Relaxed structures from a DFT study of these cases:
- HfCl4 adsorbed on a full inhibitor layer of imidazole (bound by imidazole → C3H3N2* + ½ H2; 6.1 per nm²) on bare Cu(111)
- the reaction [C3H2N2]H* + HfCl4 → [C3H2N2]HfCl3* + HCl at a full inhibitor layer of imidazole (bound by imidazole → C3H3N2* + ½ H2; 6.1 per nm²) on bare Cu(111)
- HfCl4 adsorbed on a full inhibitor layer of imidazole (bound by imidazole → C3H3N2* + ½ H2; 6.1 per nm²), less one molecule per cell, on bare Cu(111)
- the reaction HfCl4 → HfCl3* + Cl* at a full inhibitor layer of imidazole (bound by imidazole → C3H3N2* + ½ H2; 6.1 per nm²), less one molecule per cell, on bare Cu(111)
- the reaction [C3H2N2]H* + HfCl4 → [C3H2N2]HfCl3* + HCl at a full inhibitor layer of imidazole (bound by imidazole → C3H3N2* + ½ H2; 6.1 per nm²), less one molecule per cell, on bare Cu(111)

They can include metastable forms and reference structures, such as a clean host or a free molecule. Learned potentials proposed many of the starting structures, and made any amorphous part.

A slab (C24Cl4Cu108H24HfN16), relaxed in r2SCAN+rVV10 with the first 54 atoms held:
177
Lattice="13.0813 0 0 -6.5407 11.3288 0 0 0 27.5" pbc="T T F"
Cu 2.907 0 6
Cu 7.267 0 6
Cu 11.628 0 6
Cu 0.727 1.259 6
Cu 5.087 1.259 6
Cu 9.448 1.259 6
Cu -1.454 2.518 6
Cu 2.907 2.518 6
Cu 7.267 2.518 6
Cu 0.727 3.776 6
Cu 5.087 3.776 6
Cu 9.448 3.776 6
Cu -1.454 5.035 6
Cu 2.907 5.035 6
Cu 7.267 5.035 6
Cu -3.634 6.294 6
Cu 0.727 6.294 6
Cu 5.087 6.294 6
Cu -1.454 7.553 6
Cu 2.907 7.553 6
Cu 7.267 7.553 6
Cu -3.634 8.811 6
Cu 0.727 8.811 6
Cu 5.087 8.811 6
Cu -5.814 10.07 6
Cu -1.453 10.07 6
Cu 2.907 10.07 6
Cu 1.454 0 8.055
Cu 5.814 0 8.055
Cu 10.174 0 8.055
Cu -0.727 1.259 8.055
Cu 3.634 1.259 8.055
Cu 7.994 1.259 8.055
Cu 1.454 2.518 8.055
Cu 5.814 2.518 8.055
Cu 10.174 2.518 8.055
Cu -0.727 3.776 8.055
Cu 3.634 3.776 8.055
Cu 7.994 3.776 8.055
Cu -2.907 5.035 8.055
Cu 1.454 5.035 8.055
Cu 5.814 5.035 8.055
Cu -0.727 6.294 8.055
Cu 3.634 6.294 8.055
Cu 7.994 6.294 8.055
Cu -2.907 7.553 8.055
Cu 1.454 7.553 8.055
Cu 5.814 7.553 8.055
Cu -5.087 8.811 8.055
Cu -0.727 8.811 8.055
Cu 3.634 8.811 8.055
Cu -2.907 10.07 8.055
Cu 1.454 10.07 8.055
Cu 5.814 10.07 8.055
Cu 10.889 3.769 10.037
Cu 6.529 6.284 10.043
Cu 4.356 0.016 10.098
Cu 2.176 1.24 10.104
Cu 10.895 1.228 10.123
Cu 6.541 1.255 10.143
Cu -0.02 2.496 10.093
Cu 4.339 2.505 10.053
Cu 8.716 2.492 10.149
Cu 2.177 3.794 10.104
Cu 6.544 3.755 10.116
Cu -0.007 5.008 10.067
Cu 4.342 5.007 10.085
Cu 8.725 5.023 10.135
Cu -2.213 6.299 10.128
Cu 2.174 6.297 10.064
Cu 8.706 7.529 10.126
Cu -0.026 7.576 10.095
Cu 4.341 7.568 10.133
Cu -2.213 8.779 10.124
Cu 2.177 8.768 10.105
Cu -4.375 10.069 10.131
Cu 0.01 10.065 10.099
Cu 4.342 10.056 10.15
Cu -6.518 11.304 10.107
Cu 6.532 8.806 10.177
Cu 2.172 11.305 10.151
Cu 5.074 6.224 12.038
Cu 0.685 6.274 12.013
Cu -1.476 10.076 12.03
Cu 11.703 0.008 12.131
Cu 0.723 1.296 12.122
Cu -1.445 2.573 12.1
Cu 2.86 2.569 12.083
Cu 0.719 3.804 12.14
Cu 5.006 3.768 12.105
Cu 9.533 3.796 12.138
Cu -1.402 5.041 12.054
Cu 7.22 5.023 12.108
Cu 7.213 7.46 12.145
Cu 2.953 0.097 12.158
Cu 7.141 0.069 12.185
Cu 9.45 1.094 12.195
Cu 5.021 1.338 12.158
Cu 7.391 2.562 12.226
Cu 2.878 5.059 12.206
Cu -1.418 7.562 12.24
Cu 5.024 8.663 12.241
Cu -3.695 8.78 12.155
Cu 0.749 8.757 12.17
Cu 2.892 9.927 12.181
Cu -3.522 6.27 12.257
Cu 2.862 7.416 12.27
Cu -5.789 10.056 12.318
C 10.49 2.941 13.714
C 7.431 6.225 13.745
C 5.242 2.574 13.753
C 1.713 9.673 13.805
C 5.835 10.566 13.822
C -4.282 9.63 13.857
N 9.886 1.732 14.047
C 2.858 6.095 13.983
N 0.901 10.74 14.037
N 6.562 2.665 14.073
N 8.737 6.109 14.114
N 5.265 9.365 14.103
N -3.648 10.817 14.053
C -1.294 7.341 14.16
Cl 1.223 2.586 14.25
H 0.796 5.8 14.528
H -1.605 9.35 14.715
N 1.774 5.89 14.812
N 3.942 6.187 14.797
H 5.625 6.224 14.837
H 3.524 2.818 14.949
N 4.539 2.772 14.913
N 10.837 3.554 14.876
H -1.762 4.468 14.893
N -1.082 6.245 14.922
N 6.676 6.199 14.879
N -1.429 8.402 15.013
N 1.987 9.132 15.033
N 6.142 11.149 15.021
H 0.11 0.698 15.093
N -4.549 9.132 15.101
H 2.574 8.323 15.175
H 8.093 8.242 15.284
C 9.862 1.593 15.353
C 6.666 2.92 15.407
C 0.68 10.851 15.378
C -3.523 11.041 15.395
C 8.782 6.002 15.472
C 5.225 9.209 15.458
H 6.607 0.304 15.798
H 3.485 0.596 15.796
H 9.419 0.738 15.842
C 5.405 2.99 15.947
H 7.617 3.053 15.895
H 4.824 8.326 15.926
C 10.505 2.745 15.998
H -3.373 5.938 16.018
C 7.495 6.061 15.96
C 1.367 9.848 16.016
C 5.773 10.319 16.044
C 2.166 5.841 16.112
C 3.524 6.028 16.089
C -4.082 9.982 16.062
C -1.083 6.652 16.241
C -1.307 7.994 16.315
H 9.805 3.256 16.742
H 1.472 5.688 16.921
H 4.212 6.048 16.922
H 5.067 3.181 16.952
H 7.121 5.999 16.97
H -0.947 5.957 17.055
H -1.387 8.673 17.146
H 1.454 9.59 17.058
H -4.187 9.777 17.114
H 5.959 10.549 17.08
Cl 0.75 1.744 17.748
Hf 11.595 2.348 17.875
Cl 10.262 0.669 18.773
Cl -1.66 4.327 19.079

A slab (C24Cl4Cu108H24HfN16), relaxed in r2SCAN+rVV10 with the first 54 atoms held:
177
Lattice="13.0813 0 0 -6.5407 11.3288 0 0 0 27.5" pbc="T T F"
Cu 2.907 0 6
Cu 7.267 0 6
Cu 11.628 0 6
Cu 0.727 1.259 6
Cu 5.087 1.259 6
Cu 9.448 1.259 6
Cu -1.454 2.518 6
Cu 2.907 2.518 6
Cu 7.267 2.518 6
Cu 0.727 3.776 6
Cu 5.087 3.776 6
Cu 9.448 3.776 6
Cu -1.454 5.035 6
Cu 2.907 5.035 6
Cu 7.267 5.035 6
Cu -3.634 6.294 6
Cu 0.727 6.294 6
Cu 5.087 6.294 6
Cu -1.454 7.553 6
Cu 2.907 7.553 6
Cu 7.267 7.553 6
Cu -3.634 8.811 6
Cu 0.727 8.811 6
Cu 5.087 8.811 6
Cu -5.814 10.07 6
Cu -1.453 10.07 6
Cu 2.907 10.07 6
Cu 1.454 0 8.055
Cu 5.814 0 8.055
Cu 10.174 0 8.055
Cu -0.727 1.259 8.055
Cu 3.634 1.259 8.055
Cu 7.994 1.259 8.055
Cu 1.454 2.518 8.055
Cu 5.814 2.518 8.055
Cu 10.174 2.518 8.055
Cu -0.727 3.776 8.055
Cu 3.634 3.776 8.055
Cu 7.994 3.776 8.055
Cu -2.907 5.035 8.055
Cu 1.454 5.035 8.055
Cu 5.814 5.035 8.055
Cu -0.727 6.294 8.055
Cu 3.634 6.294 8.055
Cu 7.994 6.294 8.055
Cu -2.907 7.553 8.055
Cu 1.454 7.553 8.055
Cu 5.814 7.553 8.055
Cu -5.087 8.811 8.055
Cu -0.727 8.811 8.055
Cu 3.634 8.811 8.055
Cu -2.907 10.07 8.055
Cu 1.454 10.07 8.055
Cu 5.814 10.07 8.055
Cu 4.344 2.5 10.046
Cu 10.887 3.763 10.044
Cu 6.529 6.28 10.042
Cu 4.355 0.007 10.1
Cu 2.18 1.232 10.094
Cu 10.886 1.235 10.119
Cu 6.54 1.251 10.141
Cu -0.023 2.492 10.095
Cu 2.172 3.793 10.1
Cu 6.546 3.754 10.114
Cu -0.009 5.003 10.068
Cu 4.339 5.004 10.085
Cu 8.724 5.019 10.134
Cu -2.209 6.296 10.132
Cu 2.17 6.29 10.061
Cu 8.709 7.523 10.125
Cu -0.033 7.57 10.102
Cu 4.337 7.562 10.127
Cu -2.214 8.767 10.132
Cu 2.172 8.762 10.091
Cu 4.337 10.05 10.123
Cu -4.365 10.061 10.119
Cu 0.01 10.062 10.1
Cu -6.516 11.302 10.091
Cu 2.169 11.309 10.148
Cu 8.705 2.486 10.152
Cu 6.53 8.803 10.164
Cu 5.073 6.226 12.039
Cu 0.684 6.271 12.018
Cu -1.474 10.056 12.035
Cu 0.737 1.281 12.108
Cu -1.434 2.57 12.106
Cu 2.865 2.564 12.058
Cu 0.729 3.803 12.145
Cu 5.012 3.76 12.095
Cu 9.52 3.764 12.119
Cu -1.409 5.029 12.058
Cu 7.216 5.027 12.112
Cu 7.21 7.465 12.133
Cu 2.879 9.942 12.145
Cu 5.15 11.324 12.071
Cu 2.952 0.08 12.16
Cu 7.136 0.065 12.186
Cu 9.42 1.116 12.222
Cu 5.015 1.318 12.151
Cu 7.358 2.571 12.242
Cu 2.887 5.06 12.22
Cu 2.861 7.42 12.236
Cu 5.024 8.676 12.226
Cu -3.694 8.771 12.172
Cu 0.75 8.761 12.166
Cu -3.523 6.244 12.262
Cu -1.419 7.548 12.286
Cu -5.794 10.036 12.269
C 7.419 6.251 13.744
C 5.21 2.49 13.754
C 10.732 2.722 13.811
C -4.401 9.664 13.845
C 1.758 9.695 13.799
C 5.681 10.666 13.803
C 2.86 6.133 13.978
N 9.893 1.727 14.136
N 6.508 2.707 14.106
N 8.722 6.118 14.119
N 5.213 9.402 14.118
N -3.728 10.826 14.065
N 0.938 10.776 14.065
C -1.317 7.308 14.214
Cl 1.198 2.589 14.261
H 0.808 5.8 14.524
N 1.778 5.935 14.811
N 3.936 6.293 14.796
H 5.613 6.316 14.837
H -1.678 9.309 14.764
H 3.431 2.716 14.866
N 4.449 2.731 14.869
N 10.933 3.494 14.946
H -1.625 4.393 14.936
N 6.665 6.284 14.881
H -0.268 0.929 15.004
N -1.097 6.215 14.982
N 2.125 9.195 15.001
N 5.885 11.318 14.96
N -1.462 8.37 15.069
H 2.716 8.382 15.111
N -4.729 9.178 15.082
H 7.884 8.299 15.247
C 6.535 3.089 15.418
C 5.116 9.308 15.439
C 0.823 10.923 15.385
C -3.64 11.046 15.409
C 9.58 1.846 15.484
C 8.766 6.058 15.479
H 6.746 0.363 15.829
H 3.388 0.583 15.826
H 8.62 1.489 15.841
C 5.253 3.102 15.907
H 7.443 3.368 15.924
H 4.797 8.406 15.938
C 10.211 2.998 15.962
H -3.389 5.994 16.024
C 7.482 6.16 15.968
C 1.636 9.985 16.046
C 5.455 10.538 16.047
C 2.161 5.951 16.114
C 3.512 6.177 16.092
C -4.263 10.012 16.059
C -1.103 6.624 16.301
C -1.337 7.966 16.373
H 4.863 3.351 16.88
H 10.174 3.461 16.935
H 1.466 5.813 16.923
H 4.191 6.256 16.929
H 7.107 6.139 16.979
H 1.44 9.536 17.013
H 6.011 10.595 16.98
H -0.958 5.928 17.116
H -4.41 9.816 17.108
H -1.43 8.645 17.204
Hf 10.052 0.079 17.326
Cl 8.151 1.007 18.397
Cl 11.647 1.401 18.445
Cl 3.759 9.415 18.554

A slab (C24Cu108H24N16), relaxed in r2SCAN+rVV10 with the first 54 atoms held:
172
Lattice="13.0813 0 0 -6.5407 11.3288 0 0 0 25" pbc="T T F"
Cu 2.907 0 6
Cu 7.267 0 6
Cu 11.628 0 6
Cu 0.727 1.259 6
Cu 5.087 1.259 6
Cu 9.448 1.259 6
Cu -1.454 2.518 6
Cu 2.907 2.518 6
Cu 7.267 2.518 6
Cu 0.727 3.776 6
Cu 5.087 3.776 6
Cu 9.448 3.776 6
Cu -1.454 5.035 6
Cu 2.907 5.035 6
Cu 7.267 5.035 6
Cu -3.634 6.294 6
Cu 0.727 6.294 6
Cu 5.087 6.294 6
Cu -1.454 7.553 6
Cu 2.907 7.553 6
Cu 7.267 7.553 6
Cu -3.634 8.811 6
Cu 0.727 8.811 6
Cu 5.087 8.811 6
Cu -5.814 10.07 6
Cu -1.453 10.07 6
Cu 2.907 10.07 6
Cu 1.454 0 8.056
Cu 5.814 0 8.056
Cu 10.174 0 8.056
Cu -0.727 1.259 8.056
Cu 3.634 1.259 8.056
Cu 7.994 1.259 8.056
Cu 1.454 2.518 8.056
Cu 5.814 2.518 8.056
Cu 10.174 2.518 8.056
Cu -0.727 3.776 8.056
Cu 3.634 3.776 8.056
Cu 7.994 3.776 8.056
Cu -2.907 5.035 8.056
Cu 1.454 5.035 8.056
Cu 5.814 5.035 8.056
Cu -0.727 6.294 8.056
Cu 3.634 6.294 8.056
Cu 7.994 6.294 8.056
Cu -2.907 7.553 8.056
Cu 1.454 7.553 8.056
Cu 5.814 7.553 8.056
Cu -5.087 8.811 8.056
Cu -0.727 8.811 8.056
Cu 3.634 8.811 8.056
Cu -2.907 10.07 8.056
Cu 1.454 10.07 8.056
Cu 5.814 10.07 8.056
Cu 4.349 2.504 10.045
Cu 10.89 3.766 10.047
Cu 6.527 6.285 10.04
Cu 4.359 0.019 10.107
Cu 2.187 1.235 10.083
Cu 10.894 1.232 10.139
Cu 6.546 1.253 10.145
Cu -0.035 2.499 10.077
Cu 8.723 2.493 10.144
Cu 2.181 3.804 10.087
Cu 6.548 3.755 10.116
Cu -0.018 5.023 10.052
Cu 4.339 5.007 10.09
Cu 8.723 5.022 10.139
Cu -2.213 6.297 10.142
Cu 2.174 6.295 10.073
Cu 8.709 7.532 10.129
Cu -0.026 7.576 10.105
Cu 4.34 7.572 10.136
Cu -2.209 8.775 10.132
Cu 2.176 8.768 10.101
Cu -4.371 10.071 10.137
Cu 0.011 10.064 10.104
Cu 4.341 10.056 10.147
Cu -6.523 11.299 10.084
Cu 6.533 8.809 10.175
Cu 2.174 11.31 10.161
Cu 5.061 6.22 12.035
Cu 0.681 6.254 12.018
Cu -1.482 10.08 12.036
Cu 0.731 1.314 12.068
Cu -1.408 2.562 12.145
Cu 2.835 2.577 12.066
Cu 0.726 3.775 12.095
Cu 4.999 3.766 12.102
Cu 9.547 3.807 12.132
Cu -1.392 5.024 12.067
Cu 7.212 5.026 12.105
Cu 7.207 7.466 12.132
Cu 5.179 11.32 12.121
Cu 2.939 0.14 12.176
Cu 7.143 0.064 12.195
Cu 9.465 1.083 12.223
Cu 5.026 1.35 12.168
Cu 7.406 2.554 12.199
Cu -3.691 8.79 12.166
Cu 0.752 8.75 12.172
Cu 2.896 9.92 12.173
Cu 2.857 5.031 12.255
Cu -3.526 6.276 12.266
Cu 2.86 7.398 12.263
Cu -1.413 7.552 12.275
Cu 5.023 8.659 12.256
Cu -5.777 10.07 12.313
C 10.415 3.001 13.744
C 7.398 6.251 13.735
C 5.308 2.627 13.753
C 1.725 9.662 13.799
C 5.845 10.558 13.813
C -4.253 9.648 13.873
C 2.831 6.088 14.014
N 0.927 10.734 14.049
N 9.89 1.786 14.062
N 6.632 2.651 14.058
N 8.7 6.122 14.111
N 5.315 9.351 14.133
N -3.632 10.842 14.066
C -1.297 7.335 14.205
H 0.766 5.774 14.53
H -1.516 9.361 14.737
N 1.738 5.867 14.832
N 3.897 6.223 14.845
H 5.585 6.266 14.833
N 4.636 2.86 14.927
N 10.872 3.564 14.901
H -1.767 4.503 14.926
N 6.636 6.231 14.865
H -0.062 0.804 15.049
H 3.638 3.009 14.97
N -1.14 6.239 14.982
N -1.393 8.409 15.049
N 2.026 9.117 15.018
N 6.111 11.195 14.994
H 2.623 8.312 15.142
N -4.526 9.158 15.119
H 8.133 8.259 15.306
C 10.026 1.6 15.404
C 6.776 2.905 15.388
C 0.74 10.847 15.395
C -3.517 11.078 15.407
C 8.737 6.012 15.469
C 5.255 9.248 15.492
H 6.688 0.307 15.829
H 3.501 0.633 15.799
H 9.69 0.7 15.895
C 10.634 2.712 15.941
C 5.529 3.043 15.948
H 7.745 2.977 15.855
C 7.449 6.084 15.95
H 9.658 5.92 16.017
H 4.876 8.369 15.988
C 1.434 9.837 16.015
C 5.741 10.404 16.046
C 2.111 5.853 16.14
C 3.463 6.074 16.133
C -4.072 10.019 16.078
C -1.144 6.657 16.298
C -1.306 8.01 16.356
H 1.404 5.712 16.939
H 10.899 2.951 16.959
H 5.217 3.264 16.955
H 7.069 6.017 16.956
H 4.139 6.129 16.975
H -1.052 5.96 17.119
H 1.538 9.573 17.054
H -4.174 9.812 17.13
H 5.861 10.71 17.071
H -1.364 8.702 17.178

A slab (C24Cl3Cu108H23HfN16), relaxed in r2SCAN+rVV10 with the first 54 atoms held:
175
Lattice="13.0813 0 0 -6.5407 11.3288 0 0 0 27.5" pbc="T T F"
Cu 2.907 0 6
Cu 7.267 0 6
Cu 11.628 0 6
Cu 0.727 1.259 6
Cu 5.087 1.259 6
Cu 9.448 1.259 6
Cu -1.454 2.518 6
Cu 2.907 2.518 6
Cu 7.267 2.518 6
Cu 0.727 3.776 6
Cu 5.087 3.776 6
Cu 9.448 3.776 6
Cu -1.454 5.035 6
Cu 2.907 5.035 6
Cu 7.267 5.035 6
Cu -3.634 6.294 6
Cu 0.727 6.294 6
Cu 5.087 6.294 6
Cu -1.454 7.553 6
Cu 2.907 7.553 6
Cu 7.267 7.553 6
Cu -3.634 8.811 6
Cu 0.727 8.811 6
Cu 5.087 8.811 6
Cu -5.814 10.07 6
Cu -1.453 10.07 6
Cu 2.907 10.07 6
Cu 1.454 0 8.055
Cu 5.814 0 8.055
Cu 10.174 0 8.055
Cu -0.727 1.259 8.055
Cu 3.634 1.259 8.055
Cu 7.994 1.259 8.055
Cu 1.454 2.518 8.055
Cu 5.814 2.518 8.055
Cu 10.174 2.518 8.055
Cu -0.727 3.776 8.055
Cu 3.634 3.776 8.055
Cu 7.994 3.776 8.055
Cu -2.907 5.035 8.055
Cu 1.454 5.035 8.055
Cu 5.814 5.035 8.055
Cu -0.727 6.294 8.055
Cu 3.634 6.294 8.055
Cu 7.994 6.294 8.055
Cu -2.907 7.553 8.055
Cu 1.454 7.553 8.055
Cu 5.814 7.553 8.055
Cu -5.087 8.811 8.055
Cu -0.727 8.811 8.055
Cu 3.634 8.811 8.055
Cu -2.907 10.07 8.055
Cu 1.454 10.07 8.055
Cu 5.814 10.07 8.055
Cu 10.89 3.766 10.046
Cu -0.016 5.023 10.05
Cu 6.523 6.288 10.044
Cu 4.372 0.021 10.101
Cu 2.181 1.244 10.073
Cu 10.888 1.231 10.141
Cu -0.039 2.496 10.08
Cu 4.363 2.493 10.092
Cu 8.726 2.494 10.131
Cu 2.181 3.792 10.085
Cu 6.545 3.771 10.112
Cu 4.345 4.996 10.096
Cu 8.721 5.026 10.139
Cu -2.207 6.297 10.137
Cu 2.175 6.288 10.07
Cu 8.707 7.531 10.118
Cu -0.019 7.577 10.1
Cu 4.341 7.558 10.132
Cu -2.203 8.779 10.125
Cu 2.183 8.764 10.105
Cu -4.378 10.071 10.113
Cu 0.018 10.066 10.105
Cu 4.341 10.052 10.145
Cu 6.548 11.293 10.1
Cu 6.534 1.256 10.154
Cu 6.529 8.811 10.173
Cu 2.174 11.315 10.162
Cu 5.066 6.206 12.049
Cu 0.683 6.254 12.017
Cu -1.473 10.067 12.034
Cu 2.931 0.122 12.093
Cu 0.725 1.308 12.067
Cu -1.418 2.565 12.148
Cu 2.852 2.571 12.08
Cu 7.371 2.593 12.138
Cu 0.725 3.774 12.08
Cu 5.03 3.755 12.143
Cu 9.541 3.825 12.127
Cu -1.396 5.026 12.066
Cu 7.226 5.054 12.125
Cu 7.217 7.476 12.127
Cu -3.687 8.802 12.131
Cu 5.149 11.323 12.134
Cu 7.141 0.075 12.191
Cu 9.438 1.11 12.23
Cu 2.871 5.012 12.223
Cu 5.025 8.644 12.231
Cu 0.765 8.757 12.175
Cu 2.895 9.93 12.168
Cu 5.002 1.324 12.288
Cu -3.517 6.309 12.258
Cu 2.861 7.391 12.26
Cu -1.402 7.558 12.268
Cu 7.268 10.057 12.327
C 10.406 3.018 13.739
C 7.452 6.267 13.748
C 1.708 9.663 13.803
C -4.534 9.834 13.849
C 5.574 10.566 13.867
N -3.533 10.732 13.938
C 5.425 2.209 14.016
N 6.685 2.691 13.964
C 2.877 6.127 13.959
N 0.963 10.774 14.049
N 9.86 1.814 14.073
N 8.759 6.234 14.131
N 5.213 9.286 14.128
C -1.161 7.284 14.18
H 0.827 5.8 14.5
H -0.938 9.297 14.727
N 1.798 5.894 14.793
N 3.968 6.173 14.766
H 5.641 6.287 14.823
N 10.848 3.602 14.89
H -1.781 4.546 14.897
N -1.142 6.168 14.941
N 6.691 6.312 14.877
N -1.037 8.343 15.037
N 2.051 9.156 15.028
N -4.686 9.309 15.119
N 5.781 11.168 15.069
H 12.593 0.805 15.177
C 7.058 3.179 15.187
H 2.616 8.329 15.156
C -3.061 10.77 15.231
N 4.975 2.396 15.336
C 9.967 1.663 15.421
Cl 1.439 2.158 15.387
H 8.021 3.634 15.353
H 7.705 8.612 15.367
C 0.851 10.948 15.398
H -2.04 11.098 15.422
C 8.798 6.249 15.491
C 5.19 9.11 15.486
H 6.884 0.464 15.837
H 9.612 0.784 15.932
C 10.583 2.778 15.943
H 4.911 8.176 15.944
C 6.022 3.002 16.047
H -3.359 6.247 16.044
C 7.507 6.297 15.97
C -3.789 9.842 15.971
C 1.538 9.936 16.023
C 2.205 5.779 16.083
C 3.563 5.954 16.052
C 5.538 10.29 16.088
C -1.022 6.557 16.259
C -0.956 7.917 16.338
Hf 3.452 1.675 16.502
H 1.525 5.567 16.889
H 4.261 5.905 16.875
H 10.835 3.034 16.959
H 7.127 6.29 16.98
H -3.694 9.528 16.996
H 5.929 3.264 17.09
H -1 5.838 17.066
H 1.695 9.719 17.066
H 5.621 10.568 17.126
H -0.864 8.599 17.166
Cl 4.484 0.192 18.079
Cl 3.158 3.274 18.198
